We ran r2SCAN+rVV10 on the reaction MeSH → SMe* + H* (by S-H scission, opening one of the surface's Si-O bonds; MeSH = methanethiol) on amorphous SiO2 with 4.1×10¹⁴ OH/cm² (1.45 nm² cell) (remark: this method missed its lab check on barriers; a lower path may exist; one patch of a glass that a learned potential made; the slab has a lower form) and found that its activation barrier from the adsorbed state is 1.75 eV and its ΔE_TS (vs. separated reactants) is 1.07 eV.

When a C atom (bonded to 2 O) of intact adsorbed CO2 on Ru(0001) with one hcp-bound O atom per four top-layer Ru atoms (2×2 periodicity) (coverage 0.99 per nm²) is calculated with r2SCAN ΔSCF on r2SCAN+rVV10 geometries, the C 1s XPS peak position on a Fermi-referenced binding-energy scale calibrated with one measured line is 289.40 eV.

When Mo(CO)6 adsorbed on a full inhibitor layer of hexafluoroacetylacetone (enol) (bound by Hhfac + NH2* → C5HO2F6* + NH3; 1.7 per nm²), less one molecule per cell, on amorphous Si3N4 surface with 4.3 NH2 nm⁻² and 4.3 NH nm⁻² (1.16 nm² cell, gas at 10 Pa) is calculated with transition-state theory on rev-vdW-DF2//r2SCAN+rVV10 (remark: not checked against measurements; one patch of a glass that a learned potential made; the slab has a lower form; with estimated vibrations), the log10(equilibrium coverage) of the molecularly adsorbed species at 250 °C, as a fraction of sites and with reactions neglected is -8.0.

We ran HSE06 (partly with r2SCAN force constants) + T-matrix and Boltzmann transport on a vacancy on C's site in 4H-SiC (P63mc) (4H polytype, quasi-cubic (k) C site, charge +2, no free-carrier scattering, 1e20 defects/cm³, averaged over directions) (remark: the same calculation in r2SCAN missed its lab check on dopants that give free carriers; the defect's scattering is probably a little low; from a small supercell, whose images affect the defect strongly; a lower structure may have been missed; this charge state may not be the stable one) and found that its drop in κ_lat at T = 300 K is 59 % and its 300 K thermal resistivity rise due to defects is 3.1 m K/kW.